With DFT-r2SCAN, we obtain for a Co<sub>4</sub>Ti<sub>3</sub>Sb<sub>3</sub>(011) slab [Imm2, orthorhombic] a surface energy of 1.7 J/m². Calculations on Be<sub>Al</sub> in Al<sub>25</sub>Y<sub>2</sub>N<sub>27</sub> [F222, orthorhombic] with r²SCAN, against HSE06's band edges yield a defect's donor level, below the conduction-band bottom of 1.90 eV, a defect's acceptor level, above the valence-band top of 1.82 eV and a defect's deepest level, from the nearer band edge of 1.82 eV.